At the DD-PBE0 on HSE06 geometries level, B at the Ga position (B(Ga)) in wurtzite gallium(III) nitride (charge +1, spin 1/2, about C3v symmetry, nucleus: Ga with 4 N at 1.95 Å, 2.96 Å from the atom with the most spin) shows a ⁶⁹Ga quadrupolar coupling constant C_Q of 0.25 MHz and an atomic spin population (Voronoi partitioning) of -0.003 electrons.